Simulation summary

Compound	Space group	System	Method	Remark	Result
NpPt	Cmcm	-	r2SCAN meta-GGA	-	magnetic moment per atom 2.1 μ_B/atom
Ti3Co2PtSi3	Cm	+3% uniaxial strain along [001]	DFT-LDA	-	electronic density of states near the Fermi level (within about 0.2 eV) 0.738 states/eV per atom
Mg2SeS	P-4m2	-2% uniaxial strain along [100]	HSE06 hybrid DFT	-	conduction-band effective mass 0.25 m_e
Mn2Fe3Ni2	I4mm	-	DFT (PBEsol)	doubtful	a 2.435 Å; unit cell dimension c 24.60 Å; volumetric mass density 8.989 g/cm^3; mean nearest-neighbour distance 2.425 Å; shortest Ni–X distance (X in the first shell) 2.435 Å; maximum distance from Ni to its first-shell neighbors 2.482 Å
CdZn7O8	P3m1	-2% biaxial strain in the (11-20) plane	mBJ	-	computed lowest direct bandgap 1.640 eV
La2Cu2O5	Pbam	-1.6% biaxial strain in the (100) plane	DFT (PBEsol)	-	computed E_g 0.0 eV
Fe2Ni3Cu	P4/mmm	-0.75% biaxial strain in the (110) plane	r2SCAN meta-GGA	-	magnetic moment per atom 1.2 μ_B/atom
Mg2Cd6S5Se3	P3m1	-	DFT (PBEsol)	-	mean atomic volume 25 Å3/atom
MgCoCu2B	P4/mmm	-	MGGAC	-	electronic density of states near the Fermi level (within about 0.2 eV) 0.521 states/eV per atom
SrMg5Ge2O	Cm	-	DFT (PBEsol)	-	average distance from the Ge site to the atoms in its nearest-neighbour shell 3.219 Å
Mg5STe4	Imm2	-	PET-OMat-S+D3(BJ) (machine-learned potential)	-	mean atomic volume 30 Å3/atom
Lu6In2N	Fm-3m	-	HSE06 hybrid DFT	-	electronic density of states near the Fermi level (within about 0.2 eV) 0.695 states/eV per atom